Calculated properties

cubic AlRh (Pm3̄m), freestanding 2.32-nm-thick (110)-oriented thin film, 11 atomic layers, 300 K, current along [1-10] by r2SCAN (remark: not checked against measurements) -> ballistic conductance per width 10.6 G₀/nm, ballistic conductance per cross-sectional area 0.354 ×10¹⁵ S/m², ratio to the bulk's ballistic conductance per area 0.861, ratio to the bulk's conductivity (at the same constant relaxation time) 0.752
adsorbed CN on the (211) surface of iridium, 1.09 nm² cell by rev-vdW-DF2 -> mean formation energy per adsorbate (0.9 per nm², against CH4(g), NH3(g) and H2(g)) 1.57 eV, mean formation energy per adsorbate (2.7 per nm², against CH4(g), NH3(g) and H2(g)) 1.63 eV, mean formation energy per adsorbate (4.6 per nm², against CH4(g), NH3(g) and H2(g)) 1.93 eV, mean formation energy per adsorbate (5.5 per nm², against CH4(g), NH3(g) and H2(g)) 2.00 eV, mean formation energy per adsorbate (6.4 per nm², against CH4(g), NH3(g) and H2(g)) 2.10 eV, mean formation energy per adsorbate (8.2 per nm², against CH4(g), NH3(g) and H2(g)) 2.26 eV
the reaction Ti(CH3CH(CH3)O)2* → Ti(CH3CH(CH3)O)(CH3C(CH3)O)* + H* on N/Ti-terminated TiN(100) by harmonic transition-state theory on r2SCAN+rVV10//rev-vdW-DF2 (remark: the same calculation in rev-vdW-DF2 missed its lab check on barriers; the barrier may be too low, as DFT didn't follow the whole path) -> log10 of the forward rate constant in s⁻¹ (200 °C) 4.0, log10 of the forward rate constant in s⁻¹ (300 °C) 5.5, log10 of the forward rate constant in s⁻¹ (400 °C) 6.6
single Re adatom on a free-standing pristine 1T-HfSe₂ monolayer by r2SCAN+rVV10 (remark: this method missed its lab check; may not be converged) -> energy relative to bulk Re (at its deepest site) 4.31 eV, energy relative to bulk Re (at the transition state for passing through) 5.62 eV
surface reaction PH₂_ads → PH_ads + H_ads on NiSi(010) terminated by both Ni and Si atoms (axis convention b < a < c) by harmonic transition-state theory on RPBE//rev-vdW-DF2 -> log10 of the forward rate constant in s⁻¹ (200 °C) 11.4, log10 of the forward rate constant in s⁻¹ (300 °C) 11.6, log10 of the forward rate constant in s⁻¹ (400 °C) 11.8, log10 of the backward rate constant in s⁻¹ (300 °C, per site at unit coverages) 6.6
hydrogen-terminated silicon (100)-(2×1) with one hydrogen atom at each end of every dimer, band of the Si-N stretch of N bonded to two C and Si (mixed with the motion of the slab's own bonds; one mode per cell) at the reacting site after the step Si-H* + Hf(NEtMe)4 → Si-NEtMe* + HfH(NEtMe)3, 1.2 nm² cell by r2SCAN+rVV10 (remark: not checked against measurements; this method's intensities are noisy on Si and Ge, and weak ones by twofold or more; the product may have lower forms) -> infrared intensity (per cell, field normal to the surface) 5.9 km/mol
an O vacancy near the interface of nitrided SiO2 on the polar faces of 4H-SiC, 0.4 Å into the amorphous SiO2 from interface 1, the Si face, (0001), of 4H-SiC against nitrided SiO2, total charge 0, reaction: Si-Si + H2 → Si-H + H-Si by HISS (remark: one path at one site in one model; may include a change elsewhere in the stack; not checked against measurements) -> forward barrier 1.98 eV, reverse barrier 2.45 eV, reaction energy (final less initial state) -0.47 eV
clean Co(0001), reaction Zr(NMe2)4 → C8H23N4Zr* + H* (by C-H scission; Zr(NMe2)4 = tetrakis(dimethylamido)zirconium), 0.84 nm² cell by optB88-vdW//r2SCAN+rVV10 (remark: not checked against measurements) -> reaction energy (from the separated reactants to the adsorbed products, with the surface annealed) -2.59 eV
a-InGaZnO₄, O atom (neighbours Zn at 1.97 Å (which has 4 O), Zn at 1.98 Å (5 O), Zn at 1.98 Å (4 O), Zn at 2.02 Å (4 O); 3.22 Å from the defect) at an O vacancy holding one H (charge 0; as H on metal; the missing O was bonded to 2 Ga and 1 Zn; nearest metals Ga at 1.9 Å, Zn at 2.5 Å, Ga at 2.9 Å, Ga at 3.0 Å and In at 3.6 Å) by r2SCAN (remark: a learned potential made the glass; this form is never the stable one in HSE06) -> net s spin on the atom (in its PAW sphere) 0.006 electrons, net p spin on the atom (in its PAW sphere) 0.055 electrons
the reaction SiCl3CH3* → CH3* + SiCl3* on Si-terminated hexagonal MoSi2(10-11) by harmonic transition-state theory on rev-vdW-DF2 (remark: this method missed its lab check on barriers) -> log10 of the forward rate constant in s⁻¹ (200 °C) -9.2, log10 of the forward rate constant in s⁻¹ (300 °C) -5.2, log10 of the forward rate constant in s⁻¹ (400 °C) -2.5, log10 of the backward rate constant in s⁻¹ (300 °C, per site at unit coverages) -7.0, log10 of the reaction probability per collision from the gas (300 °C) -17.6
aqueous conversion of [Zn(C3H2O4)(OH)(H2O)3]⁻ (distorted trigonal bipyramidal, singlet, ligand bound by 1 carboxyl O) to [Zn(C3H2O4)(OH)(H2O)2]⁻ (tetrahedral, singlet, ligand bound by 1 carboxyl O), balanced by liquid water; ligand, in any protonation state: malonate by r2SCAN-D4/SMD//B3LYP-D4 with no outer waters (remark: not checked against measurements) -> standard Gibbs energy change at 25 °C -4.8 kJ/mol
anatase (TiO₂)_8 containing 7 substitutional Ge at Ti positions, one quasi-random cell, stress-free, space group P-42m, the ideal anatase cell's axes a ≤ b, single domain at 0 K and fixed strain by PBEsol (remark: the same calculation in r2SCAN+rVV10 missed its lab check) -> permittivity between fields of ±1 MV/cm (along b) 14.9, polarization induced by 1 MV/cm (along b) 1.23 μC/cm², energy density stored at 1 MV/cm (along b) 0.62 J/cm³
a-Al₂O₃ slab with 7.2 surface OH per nm², reaction [C4H9O3P]H* + Ru(EtCp)2 → [C4H9O3P]Ru(EtCp)* + EtCpH (Ru(EtCp)2 = bis(ethylcyclopentadienyl)ruthenium) at a full inhibitor layer of butylphosphonic acid (bound by BuPO3H2 + OH* → PC4H10O3* + H2O; 5.4 per nm²), 1.11 nm² cell by r2SCAN+rVV10 (remark: an unconfirmed saddle; one patch of a glass that a learned potential made; the reference layer relaxed to a lower form; the slab has a lower form) -> Bader charge of the reacting H atom at the transition state 0.46 e, Bader charge of the reacting Ru atom at the transition state 0.79 e, Bader charge of the reacting C atom at the transition state -0.19 e
4H-SiC, Pt substituting for Si (Pt_Si), on the hexagonal site of Si, net spin 2 μB at charge 0 and 3 μB at charge -1 by HSE06 (remark: the spin is unsure) -> transition level above valence band (0/-1) 1.70 eV, transition level below conduction band (0/-1) 1.44 eV
Co adatom on Rh(111) by r2SCAN+rVV10 (remark: this method missed its lab check on metal adatoms; the slab's magnetism may be an artefact) -> adsorption energy from the free atom (negative if bound) -3.816 eV
hafnon (HfSiO₄), Si vacancy (V_Si), charge -2, spin 1, about C2 symmetry, nucleus: Hf with 8 O at 1.98 to 2.42 Å, 2.13 Å from the atom with the most spin, mean of 2 alike by HSE06 (remark: this charge is never the stable one) -> net spin on the atom (in its Voronoi cell) -0.006 electrons, net d spin on the atom (in its PAW sphere) -0.007 electrons
gaseous WF5⁺, singlet, cation of: tungsten pentafluoride by ωB97X-D3(BJ) -> Hirshfeld charge on the W atom 1.29 e, least positive Hirshfeld charge on one F atom -0.08 e, most positive Hirshfeld charge on one F atom -0.04 e
neutral complex [Pt(C₃H₂O₄)(H₂O)₂] in water, square planar, singlet, ligand bound by 2 carboxyl O; ligand, in any protonation state: malonate by ωB97M-V/SMD//B3LYP-D4 with no outer waters (remark: a structure keeps a stray imaginary mode) -> intrinsic atomic orbital charge on Pt 0.91 e, intrinsic atomic orbital charge on the malonate ligand -1.34 e, mean intrinsic atomic orbital charge per water ligand 0.21 e, intrinsic atomic orbital charge on the most positive H 0.452 e
the gas-phase dissociation SiH2(PMe3) → SiH(PMe3) + H by r2SCAN-D4//ωB97X-D3(BJ) (remark: not checked against measurements) -> bond dissociation energy at 0 K 3.09 eV
amorphous Ga-Zn-O with Ga:Zn = 1:1, Zn atom (bonded to 5 O at 1.97 to 2.43 Å), defect-free, quenched sample 1 by r2SCAN with semicore states (remark: such values missed their lab check; a learned potential made the glass) -> quadrupole coupling C_Q of ⁶⁷Zn -8.7 MHz
wurtzite Al₀.₇₅Sc₀.₂₅N(0001) capacitor with Ti-terminated TiB₂(0001) electrodes under short-circuit boundary conditions, 8 cation planes thick, ordered alloy with zigzag chains of the rarer cation, AlB2-type TiB2 strained to fit the film, abrupt single-domain model by TASK on r2SCAN+rVV10 geometries (remark: the same calculation in r2SCAN+rVV10 missed its lab check; the electrode is strained by up to 6.8%; includes any change in the interface's bonding) -> change in the electron barrier on polarization switching (pointing away from the electrode minus toward it) -0.55 eV
reactant complex (RC) of the protolysis TaCl₅(g) + H₂O₂(g) → Ta(OOH)Cl₄(g) + HCl(g), singlet by ωB97X-D3(BJ) -> H-Cl distance (bond that the reaction forms) 2.28 Å, H-Cl Mayer bond order (bond that the reaction forms) 0.07
Si-N bond scission by aqueous H₃PO₄ in Si(NHSiH₃)(NH₂)₂-NHSiH₃ (a model cluster for Si3N4), 3 further explicit waters, etchant at 1 mol/L, associative path by LC-ωPBE-D3(BJ)/SMD//B3LYP-D4 (remark: this method missed its lab check) -> Gibbs energy of the reactant complex relative to the separated reactants (25 °C) -12.0 kJ/mol, Gibbs energy of the first transition state relative to the separated reactants (Si-O forms, 25 °C) 5.8 kJ/mol, Gibbs energy of the first intermediate relative to the separated reactants (adduct, 25 °C) -37.8 kJ/mol, Gibbs energy of the second transition state relative to the separated reactants (2 H transfers, 25 °C) -16.5 kJ/mol, Gibbs energy of the second intermediate relative to the separated reactants (adduct, 25 °C) -43.4 kJ/mol, Gibbs energy of the third transition state relative to the separated reactants (Si-N breaks, 25 °C) -25.7 kJ/mol
reaction 9/4 MoSi2(s) + Mo(PF3)6(g) → 11/4 MoP2(s) + 1/2 MoP(s) + 9/2 SiF4(g) by optB88-vdW//rev-vdW-DF2 (remark: this method missed its lab check, putting depositions too far uphill) -> electronic reaction energy -14.75 eV, reaction free energy with each gas at 1 bar (200 °C) -17.21 eV, reaction free energy with each gas at 1 bar (300 °C) -17.67 eV, reaction free energy with each gas at 1 bar (400 °C) -18.13 eV